crystal; space group; system; theory; result
In6GaAs2Sb5; Cm; neutral As vacancy (next to 3 Ga and 1 In), 42-atom cell, from the pure elements; r2SCAN meta-GGA; energy of formation 2.14 eV
SrMgLaIn; No. 99; -; GGA-PBEsol; bulk modulus B0 33 GPa